Computed values

Q: What does SOGGA give for the (001) surface of cubic Au₁₂Ge [Im3̄] (thickness t = 11.5 Å) (remark: doubtful: it includes the strain energy of another functional's geometry)?
A: The surface energy γ is 1.18 J/m^2.

Q: What does HISS give for the (110) surface of tetragonal Rh₅Ir₃ [P4/mmm] (thickness t = 7.6 Å) (remark: doubtful: it includes the strain energy of another functional's geometry)?
A: The surface energy γ is 3.24 J/m^2.

Task: estimate the PBEsol result for the (001) surface of tetragonal HgTl₂SiTe₄ [I4̄2m] (thickness t = 14.0 Å).
Answer: surface energy γ 0.54 J/m^2

Task: estimate the r2SCAN+rVV10 result for the (010) surface of monoclinic La₄N₂O₃ [C2/m] (thickness t = 5.5 Å).
Answer: surface energy γ 1.39 J/m^2

Task: estimate the r2SCAN result for the (110) surface of tetragonal Co₄ZrHf₅ [P4/mmm] (thickness t = 6.7 Å).
Answer: surface energy γ 2.06 J/m^2

Q: What does PBEsol give for the (0001) surface of rhombohedral Ni₃Nb [R3̄m] (thickness t = 19.2 Å)?
A: The surface energy γ is 2.36 J/m^2.

Q: What does r2SCAN give for the (010) surface of LuWO4 [P2/c] (16.4 Å film)?
A: The surface energy γ is 0.84 J/m^2.

Q: What does PBEsol give for the (112̄0) surface of rhombohedral Cd₅STe₄ [R3m] (thickness t = 4.5 Å)?
A: The surface energy γ is 0.22 J/m^2.